Simulation summary

Calculations on RbHoCdBr6 in P-31c with r2SCAN+rVV10 yield a volume of 36.1 Å³ per atom.
Calculations on CaMnFeP2 in I-4m2 with r2SCAN yield a quadrupole coupling size (Mn) of 25.6 MHz, a highest NQR line (Mn) of 7.69 MHz, a field gradient Vzz (Fe) of 3.52 ×10²¹ V/m², a field gradient's asymmetry (Fe) of 0.00, a field gradient Vzz (P) of 1.83 ×10²¹ V/m² and a field gradient's asymmetry (P) of 0.71.
With r2SCAN+rVV10, we obtain for La7As5Te in Cmcm a nearest neighbours (La–As) of 2.92 Å and a nearest neighbours (La–Te) of 3.26 Å.
With r2SCAN, we obtain for Zn<sub>2</sub>Sn in Imm2, No. 44 a unscreened plasma energy of free electrons of 6.63 eV, a least unscreened plasma energy over polarisations of 6.15 eV, a lowest plasmon of 12.80 eV, a plasmonic quality −ε1/ε2 at 633 nm of 0.73, a sunlight absorbed by an opaque piece of 23 % and a daylight through a 10 nm film of 12 %.
With r2SCAN, we obtain for BaSr3Au4 in Im-3m a formation energy of -0.76 eV per atom.
With r2SCAN+U, we obtain for Ba<sub>2</sub>MgFe<sub>2</sub>B<sub>2</sub>P<sub>4</sub>O<sub>18</sub> in P1, No. 1 a shear modulus of 47.2 GPa, a Young's modulus of 122 GPa, a Poisson ratio of 0.29, a density of 3.99 g/cm³, a hydrostatic bulk modulus of 93.7 GPa and a universal anisotropy index of 0.53.
With r2SCAN, we obtain for ScTaIr2 in Pm an absorption of a small sphere in water (400 to 700 nm) of 12 μm²/μm³ and an absorption of a small sphere in water (700 to 1350 nm) of 4.2 μm²/μm³.
With r2SCAN, we obtain for Hg<sub>2</sub>Cd in I4/mmm, No. 139 a permittivity at 633 nm (ε1) of -23 and a permittivity at 633 nm (ε2) of 14.
With r2SCAN, we obtain for Ca<sub>2</sub>CuAl<sub>2</sub> in Immm, No. 71 (remark: metallic, and in good metals electrons carry most of the heat) a bulk over shear modulus of 1.42, a longitudinal sound speed of 5.76 km/s, a transverse sound speed of 3.47 km/s, a mean sound speed of 3.84 km/s, a Debye temperature of 402 K and a minimum lattice thermal conductivity of 0.87 W/(m K).
Calculations on K2YbMgAs2 in P-4m2 with r2SCAN+rVV10 yield a formation energy of -0.94 eV per atom.
With r2SCAN+rVV10, we obtain for KTlRuBr₆ in P3̄1c an electrons per atom (filled shells, K 3p) of 6.0, a band centre from the valence band top (filled shells, K 3p) of -13.28 eV, an electrons per atom (filled shells, Tl 6s) of 1.5, a band centre from the valence band top (filled shells, Tl 6s) of -5.48 eV, an electrons per atom (filled shells, Tl 6p) of 1.2 and an electrons per atom (filled shells, Ru 4d) of 6.9.
With r2SCAN+rVV10, we obtain for CdPdBr5 in C2/c an absorption of a small sphere in water (400 to 700 nm) of 20 μm²/μm³ and an absorption of a small sphere in water (700 to 1350 nm) of 11 μm²/μm³.
Calculations on V<sub>2</sub>Ni<sub>9</sub>Rh in P4/mmm, No. 123 with r2SCAN yield a largest spin moment within a sphere of 0.46 μB.
Calculations on Ba<sub>3</sub>ZnTe<sub>2</sub>O<sub>9</sub> in P-3m1, No. 164 with r2SCAN yield a colour CIELAB (L*) of 38, a colour CIELAB (a*) of 0.00, a colour CIELAB (b*) of 1 and a colour CIELAB (C*) of 1.
Calculations on La<sub>4</sub>BiSb<sub>2</sub>Te in P2/m, No. 10 with r2SCAN+rVV10 yield a colour CIELAB (L*) of 67, a colour CIELAB (a*) of -1, a colour CIELAB (b*) of 1 and a colour CIELAB (C*) of 1.
With r2SCAN, we obtain for Sr<sub>2</sub>Ir<sub>7</sub>In<sub>12</sub> in P-6, No. 174 a volume of 21.1 Å³ per atom.